Cu$_7$Si$_2$ (copper silicide) (P$\bar{3}$m1, No. 164) | r2SCAN (remark: 52% if the elements aren't told apart) | Wulff area ratio A$_{hkl}$/A$_{total}$ for the dominant form: 23 %
Tl$_3$NbO$_4$ (thallium niobium oxide) (Imm2, No. 44) | HSE06 | calculated direct band gap: 3.82 eV
Y$_6$Fe$_2$In intermetallic (Immm, No. 71) | r2SCAN | surface energy for the energetically favored orientation and termination: 0.95 J m-2 | WF of the most easily formed facet in its most stable termination: 3.16 eV
Mg3RhSn (Cmcm) | PBEsol | cell volume per atom: 19.3 Å³ per atom